DFT results

With HSE06, we obtain for half-Heusler ZnLiSb (remark: without LO-TO splitting) a top zone-centre optical mode of 285 cm-1.

Calculations on ZnLi2Ge (F-43m) with r2SCAN (remark: without LO-TO splitting) yield a top zone-centre optical mode of 376 cm-1.

Calculations on LiV2TcO9 (P4/n) with r2SCAN (remark: without LO-TO splitting) yield a top zone-centre optical mode of 1073 cm-1.

Calculations on Sc2KF7 (Cmmm) with r2SCAN (remark: without LO-TO splitting) yield a top zone-centre optical mode of 545 cm-1.

With r2SCAN+rVV10, we obtain for HgTlLiTe2 (I-4m2) (remark: without LO-TO splitting) a top zone-centre optical mode of 270 cm-1.

With r2SCAN, we obtain for YB3O6 (Ibam) (remark: without LO-TO splitting) a top zone-centre optical mode of 1418 cm-1.

With r2SCAN, we obtain for Hf3Er4O12 (P-1) (remark: without LO-TO splitting) a top zone-centre optical mode of 742 cm-1.

With HSE06, we obtain for CsNbMoO6 (Imma) (remark: without LO-TO splitting) a top zone-centre optical mode of 935 cm-1.